Computed values

K2H6GeO6 (R-3) was studied in MACE-MPA-0 (machine-learned potential), where its average volume per atom equals 10.5 Å^3/atom.

Ba2LaSbO6 (Fm-3m) (cell parameters taken from Ba2YSbO6) was studied in r²SCAN+D3(BJ), where its lowest optical-branch frequency at the BZ center (negative for an imaginary mode) equals -144.3 1/cm, its average ε∞ equals 4.021, its long-wavelength index of refraction (isotropic average) equals 2.005 and its optical anisotropy Δn (ne − no) equals 0.000.

CaReF6 (R-3) (+1% biaxial strain in the (11-20) plane) was studied in HSEsol, where its highest spin moment of any atom equals 1.775 Bohr magnetons.

Within DFT-LDA, Ca2OS (R-3m) is found to have a Debye characteristic temperature from elastic data of 544.6 K.